Q: What does r²SCAN give for a (11-20)-oriented surface of Pt2Ni3Sn4 in P3m1 (6.2 Å thick)?
A: The surface energy γ is 1.17 J/m^2.

Task: estimate the HSE result for the (100) surface of Hf2ZrN in Cmmm (4.8 Å film).
Answer: calculated VBM–CBM gap 0.00 eV

Q: What does r²SCAN give for a neutral Nb vacancy (V_Nb) in Cs2NbBr2I4 in I4/mmm (36-atom host supercell)?
A: The DOS near EF (about ±0.4 eV) is 0.572 states/eV per atom.

Task: estimate the SOGGA result for a neutral Mn vacancy in NbMnRh6 in P4/mmm (32-atom cell, from the pure elements) (remark: doubtful: it includes the strain energy of another functional's geometry).
Answer: formation energy E_f 2.93 eV

Task: estimate the MACE-MPA-0 (machine-learned potential) result for a (110)-oriented surface of Ti2TaNbC4 in P4mm (11.0 Å thick).
Answer: surface energy γ 1.95 J/m^2

Task: estimate the HSE result for a Ti dopant on a Ga site (Ti_Ga) in AgCd2GaS4 in Pmn21 (1 out of 4).
Answer: substitution energy E_sub -1.16 eV

Q: What does GGA-PBEsol give for Rb2Ag2CdHgSe4 in C222?
A: The calculated VBM–CBM gap is 0.30 eV.

Task: estimate the MS-B86bl result for a (10-10)-oriented surface of Y3PtAl3Si2 in P-62m (5.9 Å thick).
Answer: work function 2.98 eV

Task: estimate the PET-OMat-S (machine-learned potential) result for a neutral S vacancy (V_S) (3-fold site) in RbPS3 in Immm (40 atoms per supercell, pure elements as reference).
Answer: formation energy E_f 0.75 eV

Q: What does HSE give for a film with its surfaces parallel to the (10-10) planes of Y3PtIn3Sn2 (thickness ≈ 13 Å, indices referred to the ordered cell)?
A: The work function is 3.58 eV.

Q: What does LDA give for an atomically thin sheet of Ni5SnSe2 in I4/mmm (2 layers thick)?
A: The work function is 4.88 eV.

Q: What does r2SCAN+rVV10 give for the (110) surface of V2Cr2GaSe8 in Imm2 (10.1 Å film)?
A: The E_vac − E_CBM is 5.08 eV.

Q: What does PET-OMat-S (machine-learned potential) give for HfZr2Fe7Co2 in C2?
A: The bulk modulus B is 112 GPa.

Q: What does PET-OMat-S (machine-learned potential) give for a (110)-oriented surface of Au2Cu3 in I4/mmm (8.6 Å thick)?
A: The surface energy γ is 1.05 J/m^2.
Measurements on Cu0.6Au0.4 (alloy) find a mean surface energy of 0.93 J/m² (1123 K).

Task: estimate the r2SCAN+SOC result for a (001)-oriented surface of Ta2Nb2Ru in I4/mmm (16.3 Å thick).
Answer: DOS near EF (about ±0.2 eV) 1.123 states/eV per atom

Task: estimate the r²SCAN result for BaPd2Au4 in I4/mmm.
Answer: DOS near EF (about ±0.2 eV) 0.341 states/eV per atom

Q: What does r²SCAN give for a (001)-oriented surface of CoPSe (cobalt phosphoselenide) in P213 (13.8 Å thick)?
A: The E_vac − E_CBM is 4.82 eV.

Task: estimate the HSEsol result for Li2Ba2ThS5 in C2/m.
Answer: calculated smallest valence-to-conduction band gap at the same k-point 2.928 eV

Task: estimate the r2SCAN+SOC result for La2Pt5Zn5 in Pmmm.
Answer: DOS near EF (about ±0.4 eV) 0.442 states/eV per atom

Q: What does r²SCAN give for a neutral Si vacancy (V_Si) (site 2 of 2) in Ge4Si in Cm (50-atom supercell, Ge-rich conditions) (remark: doubtful: the cells may differ in a second way, such as a distortion that only some of them made, so their differences needn't come from the stated change)?
A: The formation energy E_f is 3.13 eV.

Q: What does GGA-PBEsol give for a (101)-oriented surface of Y2ScRh3 in P4/mmm (9.4 Å thick) (remark: doubtful)?
A: The DOS near EF (about ±0.2 eV) is 0.539 states/eV per atom.

Task: estimate the HSE result for a (100)-oriented surface of BeZn4Se3Te2 in Imm2 (6.1 Å thick).
Answer: nearest-neighbor distance averaged over all atoms 2.414 Å, extent of the slab's atomic coordinates along the surface normal 4.676 Å and shortest interatomic distance d_min 2.171 Å

Task: estimate the LDA result for a (11-20)-oriented surface of InGaF6 in R-3 (5.2 Å thick).
Answer: E_vac − E_CBM 6.47 eV

Task: estimate the HSE result for a neutral Ga-on-As antisite (Ga_As) (site 4 of 4) in Ga3B5N4As4 in Cm (32-atom host supercell).
Answer: DOS near EF (about ±0.4 eV) 0.037 states/eV per atom